Computed values

At the PBEsol level, Ge2SiN4 (P21/m) shows an atomic volume of 11.7 Å3/atom.
According to LDA, a sheet of NbWTe4 has a mean distance to the closest neighbouring atom of 2.717 angstrom, a geometric thickness (center to center of the outermost atoms) of 3.827 angstrom, a unit-cell parameter a of 3.512 angstrom, a lattice parameter b of 6.085 angstrom and an average distance between Te and its 3 nearest neighbours of 2.740 angstrom.
At the vdW-DF-cx level, the (111) surface of FeCo3 (Pm-3m) (8.0 Å thick layer) shows a WF of 4.93 eV.
At the PBEsol level, MgNiTe4 (P21/c) shows a unit-cell parameter a of 6.669 angstrom, a lattice parameter b of 6.656 angstrom, a lattice constant c of 6.690 angstrom, a density of 6.637 g/cm³, a mean distance to the closest neighbouring atom of 2.630 angstrom and an angle between the a and c axes of the conventional cell of 90.68 °.
According to LDA (VWN), Ta3Ge4Si2 (C222) has a density of states N(E) averaged over approximately EF ± 0.4 eV of 0.320 states/eV per atom.
At the HSE06 level, Au substituting for Mg (next to 1 S and 3 Se) in Mg2Cd4S5Se (P3m1) (1 in 6) shows a calculated largest spacing between adjacent energy levels near the Fermi level of 1.708 eV and a calculated gap between the highest occupied and lowest unoccupied levels of 0.000 eV.
According to optB88-vdW, the (110) surface of alpha-SnS (7.6 Å thick layer) has an E_vac − E_CBM of 4.05 eV. Experiment gives SnS (Pnma) an electron affinity of 3.65 eV (single crystal, 300 K, XPS and IPES).
According to LDA, the (010) surface of Al3AsSb2 (Imm2) (19.0 Å thick layer) has a mean distance to the closest neighbouring atom of 2.517 angstrom, a film thickness measured between the outermost atomic centers of 17.37 angstrom and a minimum atomic pair distance r_min of 2.425 angstrom.
According to PBEsol, ordered Hf0.5Zr0.5O2 (P21/m) has a ΔHf of -3.57 eV atom⁻¹.
At the PBEsol level, Pb2Si2Ge3C (Fmm2) shows a ΔHf of 0.43 eV atom⁻¹.
At the MACE-MPA-0 (machine-learned potential) level, the (10-10) surface of RuIr (P-3m1) (9.4 Å film) shows a surface energy γ of 2.78 J/m^2.
At the r²SCAN+rVV10 level, a neutral O vacancy (site 2 of 2) in hexagonal WO3 (P6/mmm) (24-atom cell, W-rich) shows a formation enthalpy of 1.46 eV.